{"formula": "amorphous In-Ga oxide (In:Ga = 1:1)", "case": "O atom (bonded to 3 In and 1 Ga; 3.90 Å from the defect) at interstitial H (charge -1; as a hydroxyl; nearest metals Ga at 2.4 Å, Ga at 2.5 Å, In at 2.7 Å, In at 2.7 Å and Ga at 2.7 Å)", "xc": "LAK on r2SCAN geometries", "remark": "such values missed their lab check; a learned potential made the glass; metals trap two of the electrons, and in HSE06 such forms are almost never as stable as charge +1; includes a lasting rearrangement of the glass", "C_Q(¹⁷O) [MHz]": 2.03}
{"formula": "clean TiN(100)", "case": "reaction Hf(NEtMe)4 → C12H31HfN4* + H* (by C-H scission, on the surface's metal atoms; Hf(NEtMe)4 = tetrakis(ethylmethylamido)hafnium), 1.16 nm² cell, gas at 10 Pa", "xc": "transition-state theory on rev-vdW-DF2//r2SCAN+rVV10", "remark": "this method missed its lab check on sticking probabilities; crowded by its periodic images", "Arrhenius activation energy of the reaction from the adsorbed state at 250 °C [eV]": 1.02, "log10 of the rate constant from the adsorbed state in s⁻¹ at 250 °C": 3.1, "common logarithm of the rate coefficient for the reverse process (per second) at 250 °C": 8.6, "log10 of the fraction of impinging molecules that react at 250 °C": -0.4}
{"formula": "Ca-Hf codoped zincblende Al0.67Sc0.33N with 2.08% and 2.08% of the cations replaced, respectively", "case": "stress-free, one quasi-random Al30Sc16HfCaN48 cell", "xc": "HSE06 on r2SCAN+rVV10 geometries", "remark": "this method missed its lab check", "theoretical band gap (counting any defect levels) [eV]": 3.47}
{"formula": "amorphous Si3N4 with 4.3 NH2 and 4.3 NH per 100 Å² of surface", "case": "reaction N-H* + hexyne → N-(hexyne·H)* (hexyne = 3-hexyne), 1.16 nm² cell", "xc": "optB88-vdW//r2SCAN+rVV10", "remark": "not checked against measurements; its edge-sharing tetrahedra may be unusually reactive; one patch of a glass that a learned potential made; the slab has a lower form", "adsorbed-product state energy with respect to the isolated reactants [eV]": -1.55}
{"formula": "O2 surface species on an MoSi2(112) slab (tetragonal, Si-terminated)", "xc": "detailed balance with unit sticking on RPBE//rev-vdW-DF2", "remark": "the same calculation in rev-vdW-DF2 missed its lab check on binding energies; the surface itself rearranges; some starts fell apart, so it may be short-lived", "log10(k_d/s⁻¹) for desorption at 200 °C": -0.6, "log10(k_d/s⁻¹) for desorption at 300 °C": 2.4, "log10(k_d/s⁻¹) for desorption at 400 °C": 4.4}
{"formula": "tantalum metal", "sg": "Im-3m, no. 229", "case": "O bound to a monovacancy, O next to 5 Ta", "xc": "r2SCAN meta-GGA", "remark": "not checked against measurements", "binding energy of interstitial oxygen to the vacancy excluding ZPE (positive for attraction) [eV]": 0.88, "E_b of interstitial O to the vacancy (with ZPE, E_b > 0 for attraction) [eV]": 0.88}
{"formula": "α-gallia", "sg": "R-3c, no. 167", "case": "As at the Ga position (AsGa), neutral, 1e20 defects/cm³, averaged over directions", "xc": "r2SCAN + T-matrix and Boltzmann transport", "remark": "this method missed its lab check; may not be converged in the phonon mesh", "κ_ph at T = 200 K [W/m-K]": 22.1, "κ_ph at T = 400 K [W/m-K]": 10.5, "κ_ph at T = 600 K [W/m-K]": 7.03}
{"formula": "gaseous CF3CF2CH3", "case": "name: 1,1,1,2,2-pentafluoropropane", "xc": "ωB97M-V//ωB97X-D3(BJ)", "remark": "the ion is at best metastable", "C 2p character of the excess-electron orbital in the highly stretched anion [%]": 51, "F 2p character of the excess-electron orbital in the highly stretched anion [%]": 33, "H 1s character of the excess-electron orbital in the highly stretched anion [%]": 6, "share of the extra electron's orbital in the much stretched anion that lies outside the free atoms' occupied shells [%]": 5, "root-mean-square radius of the extra electron's orbital in the much stretched anion [Å]": 1.6}
{"formula": "Ti-doped (10-11)[1-210] symmetric tilt grain boundary in hcp Ru", "case": "1.52 solute atoms per nm²", "xc": "RPBE", "remark": "the same calculation in r2SCAN missed its lab check", "impurity segregation energy at its preferred segregation site, relative to its preferred site in bulk ruthenium (negative if bound) [eV]": -0.25}
{"formula": "pristine NiSi(010) in the Pnma setting with b as the smallest lattice parameter", "case": "Si atom (bonded to 3 H and N) of intact adsorbed trisilylamine, coverage 0.89 per nm²", "xc": "RPBE ΔSCF on r2SCAN+rVV10 geometries", "remark": "not checked against measurements; the thin slab distorts; the surface is metastable, as it has a lower form; partly dissociated, with a bond stretched by over 18%; at best metastable, as a reacted form is lower", "vacuum-referenced Si 2p3/2 BE shift (adsorbate-free substrate's work function added) from the gas-phase SiH3(NSi2H6) value for Si with bonds to 3 H and N [eV]": -1.24}
{"formula": "gas-phase ion-pair formation e⁻ + PH2(OSiMe3) → PH2⁻ + OSiMe3⁺ (rearranged) + e⁻", "xc": "B2GP-PLYP-D3(BJ)//ωB97X-D3(BJ)", "remark": "not checked against measurements", "thermochemical onset at 0 K [eV]": 8.76}
{"formula": "hexagonal wurtzite ZnO(0001) surface hydroxylated with 5.6 bridge-bonded OH per nm²", "case": "reaction OH* + CF3COOH → O2CCF3* + H2O (surface group's replacement), 1.08 nm² cell", "xc": "r2SCAN+rVV10", "remark": "the polar slab has an unscreened field; the product isn't quite the equation's", "ZPE correction to the reaction energy, separated reactants → separated products [eV]": -0.06}
{"formula": "α-quartz SiO2", "sg": "P3221", "case": "S on O's site next to a vacancy of O, net spin 0 μB at charge 0 and 1 μB at charge -1", "xc": "HSE06 hybrid DFT", "remark": "the same atoms are lower as another defect; such values missed their lab check", "reorganisation energy λ for q = 0, starting at the q = -1 equilibrium geometry [eV]": 1.75, "mean number of phonons emitted (Huang–Rhys factor) on relaxing in charge state 0 from the charge -1 geometry": 58, "effective harmonic phonon energy of the q = 0 potential energy curve in the 0/-1 configuration coordinate diagram [meV]": 26, "effective harmonic phonon energy of the q = -1 potential energy curve in the 0/-1 configuration coordinate diagram [meV]": 27, "emission FWHM at 0 K for hole capture in charge state -1 [eV]": 0.64}
{"formula": "Si(CH3)3(OSiH3) + H2O2 reaction yielding Si(CH3)3(OOH) + SiH3(OH) in water", "case": "undissociated molecules at 1 mol/L in pure water, no explicit solvent", "xc": "PBE0-D3(BJ)/SMD//B3LYP-D4", "remark": "checked against only a few measurements", "ΔG of reaction (25 °C) [kJ mol⁻¹]": 22.4}
{"formula": "Al at the Σ27 (115)[1-10] symmetric tilt grain boundary in fcc Cu", "case": "1.0 solute atoms per nm²", "xc": "GGA-PBEsol", "remark": "the same calculation in r2SCAN missed its lab check; may depend on the cell's size", "impurity segregation energy at its preferred segregation site, relative to its preferred site in bulk copper (negative if bound) [eV]": -0.14}
{"formula": "gaseous SiClI2", "case": "name: chlorodiiodosilyl radical", "xc": "ωB97M-V//ωB97X-D3(BJ)", "adiabatic ionization energy [eV]": 7.36}
{"formula": "wurtzite BeO doped with 33.3% Zn on the cation sites", "case": "stress-free, one quasi-random Be32Zn16O48 cell, single domain", "xc": "HSE06 hybrid DFT", "remark": "not checked against measurements", "piezoelectric charge coefficient (d33) [pm/V]": 2.4, "piezoelectric charge coefficient (d31) [pm/V]": -1.3, "piezoelectric charge coefficient (d15) [pm/V]": -2.1, "d33,f (clamped film, along c) [pm/V]": 1.58}
{"formula": "YAG (yttrium aluminum garnet)", "case": "B at the Y position (BY)", "xc": "DD-RSH-CAM", "remark": "the host's gap may be too wide", "transition level (+4/+3) above E_v [eV]": 0.32, "transition level (+4/+3) below E_c [eV]": 7.77, "transition level (+3/+1) above E_v [eV]": 1.26, "transition level (+3/+1) below E_c [eV]": 6.83, "donor level (+1/0) above E_v [eV]": 2.49, "donor level (+1/0) below E_c [eV]": 5.60}
{"formula": "the reaction Al(N(CH3)2)(EtCp)* → Al(EtCp)* + N(CH3)2* on Al/Co-terminated CoAl(110)", "xc": "rev-vdW-DF2", "TS Al···N distance (bond cleavage) [Å]": 2.49, "rigid-slab imaginary frequency at the first-order saddle point, given as a positive number [cm^-1]": 178, "net adsorbate charge at the transition state from Bader analysis [e]": 0.11, "ZPE correction to the forward barrier [eV]": 0.03}
{"formula": "ring → chain transition of a C6 cluster adsorbed on the silicon-terminated (111) face of NiSi2", "case": "chain-C6: a chain of bare carbon atoms, ring-C6: a ring of bare carbon atoms", "xc": "optB88-vdW//rev-vdW-DF2", "remark": "the same calculation in rev-vdW-DF2 missed its lab check; the surface itself rearranges", "activation energy (E_a) relative to the adsorbed reactant state [eV]": 0.65}
{"formula": "reaction [Ti(OH)4(H2O)2] + H4SiO4 ⇌ [Ti(H3SiO4)(OH)3(H2O)2] + H2O in aqueous solution", "case": "ligand, in any protonation state: silicate", "xc": "r2SCAN-D4/SMD//B3LYP-D4 with no outer waters", "remark": "not checked against measurements, and ωB97M-V/SMD's mean absolute error on binding constants is 8.1 log units", "log_10 K (25 °C)": 4.0}
{"formula": "zinc-blende indium(III) phosphide", "case": "Mo at an interstitial site (Mo_i)", "xc": "r2SCAN+rVV10", "nearest-neighbour distance d_NN of Mo (neighbour: P), charge +3 [Å]": 2.45, "nearest-neighbour distance d_NN of Mo (neighbour: P), charge +2 [Å]": 2.49, "nearest-neighbour distance d_NN of Mo (neighbour: P), charge +1 [Å]": 2.57}
{"formula": "InGaZnO4 in the amorphous phase", "case": "O atom (neighbours Ga at 1.87 Å (which has 4 O), Zn at 1.93 Å (4 O), In at 2.08 Å (5 O); 2.76 Å from the defect) at an O vacancy (charge +2; the missing O was bonded to 2 In and 1 Zn; nearest metals Zn at 2.0 Å, In at 2.1 Å, In at 2.3 Å, Zn at 2.7 Å and Zn at 3.1 Å)", "xc": "LAK ΔSCF on r2SCAN geometries", "remark": "not checked against measurements; a learned potential made the glass; without the cell's charged background, about 0.2 eV higher per unit of positive charge", "ΔBE(O 1s) relative to the O mean in the defect-free film [eV]": 0.40}
{"formula": "CuLaGe2", "sg": "Cmcm, no. 63", "case": "r2SCAN structure, axes c < a < b", "xc": "r2SCAN meta-GGA", "product of bulk resistivity and electron mean free path for current along a, with constant mean free path [×10⁻¹⁶ Ω m²]": 20.4, "ρ₀λ product along b (constant mean free path approximation) [×10⁻¹⁶ Ω m²]": 41.3, "ρ₀λ product along c (constant mean free path approximation) [×10⁻¹⁶ Ω m²]": 23.1, "ρλ product (constant mean free path, from the direction-averaged conductivity) [×10⁻¹⁶ Ω m²]": 25.7}
{"formula": "polar orthorhombic zirconium oxide", "case": "Re at the Zr position (ReZr)", "xc": "HSE06 hybrid DFT", "emission FWHM at 300 K for hole capture in charge state 0 [eV]": 0.73}
{"formula": "HfF4(100)", "case": "reaction Hf* + 4 F* + 3 Ga(NMe2)3(g) → Hf vacancy + HfF(NMe2)3(g) + 3 GaF(NMe2)2(g) at a top Hf atom (originally bonded to 6 F), 1.52 nm² cell", "xc": "rev-vdW-DF2//r2SCAN+rVV10", "remark": "r2SCAN+rVV10 missed its lab check on which materials etch", "overall ΔE per removed atom [eV]": 3.92}
{"formula": "isolated neutral V–Zn diatomic system", "case": "lowest electronic state found, positive if the Zn end is positive", "xc": "scalar-relativistic r2SCAN", "dipole moment at R = 2 Å [D]": -0.80, "dipole moment at R = 2.2 Å [D]": -0.92, "dipole moment at R = 2.4 Å [D]": -0.98}
{"formula": "wurtzite Al0.67Sc0.33N with 4.17% Si on the cation sublattice and 4.17% C on the anion sublattice", "case": "stress-free, one quasi-random Al30Sc16Si2C2N46 cell", "xc": "GGA-PBEsol", "remark": "the same calculation in r2SCAN+rVV10 missed its lab check", "electromechanical coupling factor kt² [%]": 21.7}
{"formula": "Al(C2H5)Cl2 adsorbed on Al-terminated θ-CuAl2(001)", "xc": "detailed balance with unit sticking on optB88-vdW//rev-vdW-DF2", "remark": "the same calculation in rev-vdW-DF2 missed its lab check on binding energies", "log10(k_d/s⁻¹) for desorption at 200 °C": -0.7, "log10(k_d/s⁻¹) for desorption at 300 °C": 2.4, "log10(k_d/s⁻¹) for desorption at 400 °C": 4.6}
{"formula": "gaseous Ni(dmap)", "case": "name: (1-dimethylamino-2-propoxo)nickel", "xc": "PBE0-D3(BJ)//ωB97X-D3(BJ)", "remark": "not checked against measurements", "ionisation energy (vertical) [eV]": 6.43, "adiabatic ionization energy [eV]": 6.27, "vertical electron affinity (VEA) [eV]": 0.24}
{"formula": "gaseous P(OH)3", "case": "name: trihydroxyphosphine", "xc": "r2SCAN-D4//ωB97X-D3(BJ)", "remark": "not checked against measurements", "ionisation energy (vertical) [eV]": 9.57, "adiabatic ionization energy [eV]": 8.55, "adiabatic EA (anion relaxes to weakly associated fragments) [eV]": 0.25, "vertical detachment energy of the anion (weakly bound fragments) [eV]": 1.13}
{"formula": "P21/c Hf0.5Zr0.5O2 with 12.5% of the cations replaced by Yb, charge-balanced by O vacancies at 3.12% site concentration", "case": "stress-free, one quasi-random Hf14Zr14Yb4O62 cell", "xc": "HSE06 on r2SCAN+rVV10 geometries", "remark": "not checked against measurements; 4f levels left out", "energy of the highest filled state with respect to the polar Pca2_1 phase's, with the anions as the alignment reference [eV]": -0.02, "lowest unoccupied level relative to that of the polar Pca21 phase, aligned at the anions [eV]": -0.26}